Calculated properties

Compound  Symmetry  Case  Functional  Result
LaPtO3  Pbcm  (010) surface, ending in LaO2 over Pt  DFT (r2SCAN)  moment within spheres of topmost atoms (Pt) 0.41 μB
CoSnF6  R-3  (0001) surface plane, top layer half a layer of Co, then 3 F  r2SCAN+U  moment within spheres of topmost atoms (Co) 2.61 μB
InCrO4  Cmcm  (001) surface plane, top layer half a layer of In, then O  r2SCAN+U  moment within spheres of topmost atoms (Cr) 0.00 μB
Hf2Ni3Rh3  Pmmm  (112) surface plane, top layer Hf2Ni3Rh3, then Hf2Ni3Rh3  DFT (r2SCAN)  moment within spheres of topmost atoms (Ni) 0.60 μB
Ti3RuO8  Immm  (001) surface, ending in 2 O over Ti3RuO4  DFT (r2SCAN)  moment within spheres of topmost atoms (Ru) 1.22 μB
Ni2GeO4  Fd-3m  (111) surface, ending in half a plane of Ni over 4 O  r2SCAN+U  moment within spheres of topmost atoms (Ni) 1.53 μB
RbGd2CuS4  Cmcm  (100) surface plane, top layer RbGd2CuS4, then RbGd2CuS4  DFT (r2SCAN)  moment within spheres of topmost atoms (Gd) 6.94 μB
Fe6AlGe  P4/mmm  (112) surface plane, top layer Fe6AlGe, then Fe6AlGe  DFT (r2SCAN)  moment within spheres of topmost atoms (Fe) 2.79 μB